DFT results

| crystal | symmetry | case | theory | remark | ¹⁰¹Ru HFC tensor eigenvalue with the smallest absolute value [MHz] | intermediate-magnitude principal value of the ¹⁰¹Ru hyperfine tensor [MHz] | principal ¹⁰¹Ru hyperfine coupling constant (largest in magnitude) [MHz] | core-polarization part of the isotropic ¹⁰¹Ru hyperfine coupling [MHz] |
|---|---|---|---|---|---|---|---|---|
| wurtzite ZnO | P63mc | Ru on Zn's site, charge +1, spin 5/2, about C3v symmetry, nucleus: Ru with 4 O at 2.04 to 2.05 Å, part of the defect and with the most spin | HSE06 hybrid DFT | transition-metal guests' couplings missed their lab check; the orbital term is left out, and may be large | 84.4 | 84.4 | 84.4 | 20.0 |
| monoclinic hafnia | P2_1/c, no. 14 | Ru_i defect, charge +1, spin 1/2, about Ci symmetry, nucleus: Ru with 4 O at 2.06 to 2.07 Å and 2 Hf at 2.52 Å, part of the defect and with the most spin | HSE06 hybrid DFT | transition-metal guests' couplings missed their lab check; the orbital term is left out, and may be large | -105 | -132 | -192 | 17.9 |